Calculated properties

Crystal, Symmetry, System, Method, Result
Hf₃S₈Sn, P2, -, PET-OMAD-S (machine-learned potential), bulk modulus B 79 GPa
Al₄GaInPd₄, C2/m, uniaxially strained by -1% along [001], HSE06, mean density of states in a window of roughly ±0.2 eV centred on EF 0.215 states/eV per atom; energy relative to the unstrained structure 0.773 meV per atom; applied uniaxial stress (σ > 0 for tension) -1.491 GPa
BaS₂Zn, R-3m, -, evGW0@r²SCAN, computed electronic band gap 4.78 eV
AlBN2, Pmn21, at 8 GPa, HSE06+BSE, n_BSE(589 nm) 2.211
CdLu₂O₆Si, R-3, -, HSE06, crystal density 8.443 g/cm^3; mean nearest-neighbor separation 1.924 angstrom; cell length a 5.537 angstrom; c-axis lattice parameter 13.03 angstrom; avg. NN distance at the Lu site (3 neighbors) 2.179 angstrom
GaHfSc₂, P4/mmm, -, r2SCAN, computed electronic band gap 0.00 eV
AgHfNi, I4mm, -, r2SCAN, computed electronic band gap 0.00 eV
H₆PdPt, R-3, -, mBEEF, computed electronic band gap 0.00 eV